Simulation summary

Crystal, System, Theory, Remark, Ionic contribution to the polarization based on formal charges [μC/cm²]
perovskite BaTiO3 with 4 Sr for Ba and 4 Zr for Ti in 8 formula units, "one quasi-random cell, stress-free, space group P1, pseudocubic axes a ≤ b ≤ c", DFT-PBEsol, "not checked against measurements; the cell is polar, so this may be a frozen ferroelectric's response; includes local shifts around the defects", 14.4
perovskite CaTiO3 with 2 Gd substituting for Ca and 1 Ca vacancy per 8 formula units, "lowest-energy configuration found, zero stress, space group Pm, pseudocubic axes with a ≤ b ≤ c", DFT (LDA), "not checked against measurements; the perovskite cell's tilts and polarity may come from its cation order; the cell is polar, so this may be a frozen ferroelectric's response; includes local shifts around the defects", 16.5
rutile-type TiO2 with 2 substitutional Sc on the Ti sublattice and 1 vacancy on the O sublattice per 8-formula-unit cell, "lowest arrangement found, (110) film clamped to the lattice of RuO2, space group Imm2, the ideal rutile cell's axes a ≤ b", r2SCAN+rVV10, not checked against measurements; for one orientation of the dopants; the film keeps a shear from its dopants' order; undoped rutile TiO2 comes out much too soft; includes local shifts around the defects, 12.0
perovskite-type SrZrO3 co-doped on the O sublattice with 1 N and 1 F per 8 formula units, "stress-free P1 cell, most stable ordering found, pseudocubic frame with a ≤ b ≤ c", r2SCAN+rVV10, "not checked against measurements; the cell is polar, so this may be a frozen ferroelectric's response; includes local shifts around the defects", 1.5
perovskite SrTiO3 with 4 Pb for Sr in 8 formula units, "one quasi-random cell, stress-free, space group P42mc, pseudocubic axes a ≤ b ≤ c", DFT (LDA), "not checked against measurements; the cell is polar, so this may be a frozen ferroelectric's response; omits the quantum motion that keeps real SrTiO3 non-polar; includes local shifts around the defects", 30.8